Simulation summary

- MgCo₆GaC₂ in Fm3̄m, spin-paired calculation: r²SCAN average volume per atom 10.3 Å³/atom
- Rb₃K₂AgSb₂ in R3̄m: LDA (remark: doubtful: it includes the strain energy of another functional's geometry) enthalpy of formation -0.47 eV atom⁻¹
- Zn₂AlPN₄ in I4̄: MACE-MPA-0 (machine-learned potential) average volume per atom 10.7 Å³/atom
- Ge6Si3C in I-4m2: PBEsol (remark: doubtful) density of states within about 0.2 eV of the Fermi energy 0.068 states/eV per atom
- FePdS₂ in P6̄m2: r²SCAN volumetric mass density 5.886 g cm⁻³, mean NN distance 2.282 Å, lattice constant a 3.161 Å, c-axis lattice parameter 7.380 Å, mean Fe-site bond distance (CN = 6) 2.311 Å
- K₂ZnSnSe₄ in I4̄2m: SevenNet-0 (machine-learned potential) enthalpy of formation -0.86 eV atom⁻¹
- Rb₂CsNbO₄ in I4̄2m: evGW0@r²SCAN computed direct gap E_g,dir 5.466 eV
- Hg₃Be₂S₅ in R3m, -1% axial strain in the [0001] direction: HSE06 computed band gap 1.12 eV